Simulation summary

CH<sub>3</sub>NHC* → CH<sub>2</sub>NHC* + H* on Ni(111) by harmonic transition-state theory on optB88-vdW//rev-vdW-DF2 (remark: the same calculation in rev-vdW-DF2 missed its lab check on barriers) → log10 of the forward rate constant in s⁻¹ at 200 °C -0.9, log10 of the forward rate constant in s⁻¹ at 300 °C 1.3, log10 of the forward rate constant in s⁻¹ at 400 °C 2.9, log10 of the reverse rate coefficient in s⁻¹ per surface site at 300 °C, for unit coverages of the reacting species 8.1
silicon–hydrogen bond scission in SiF<sub>3</sub>-H on reaction with HF<sub>2</sub>⁻ under aqueous conditions, extra explicit waters: 3, etchant: 1 M, mechanism: associative by ωB97M-V/SMD//B3LYP-D4 (remark: this method missed its lab check) → ΔE<sub>elec</sub> of the reactant complex vs. separated reactants -16.8 kJ mol⁻¹, electronic energy of intermediate 1 (adduct) referenced to the infinitely separated reactants -83.6 kJ mol⁻¹, electronic energy of the second transition state relative to the separated reactants (Si-F forms and 2 H transfers) -66.2 kJ/mol, electronic energy of the addition intermediate Int2 relative to the separated-reactant asymptote -91.5 kJ mol⁻¹, electronic energy of the third transition state relative to the separated reactants (Si-H breaks and H transfer) -64.1 kJ/mol, E<sub>el</sub>(product complex) − E<sub>el</sub>(separated reactants) -184.1 kJ mol⁻¹
breakdown of HCOOH already adsorbed on molybdenum (110) into HCO* and OH* by r2SCAN+rVV10//rev-vdW-DF2 (remark: not checked against measurements) → reaction energy with each species adsorbed separately -1.63 eV
a-InGaZnO<sub>4</sub>, Ga atom (neighbours O at 1.85, 1.85 and 1.88 Å; nearest metal Zn at 2.69 Å; 1.95 Å from the defect) with the most spin in its sphere at an O vacancy (charge +1; the missing O was bonded to 1 In, 1 Ga and 1 Zn; nearest metals Zn at 1.9 Å, Ga at 2.0 Å, In at 2.6 Å, Ga at 2.6 Å and In at 2.9 Å) by r²SCAN (remark: a learned potential made the glass; it may ionize in a larger cell; this form is never the stable one in HSE06) → s-like net spin within the atom's PAW radius 0.104 electrons, p contribution to the atom's net spin in its projector augmented-wave (PAW) sphere 0.112 electrons, net spin of d character in the atom's projector augmented-wave sphere 0.007 electrons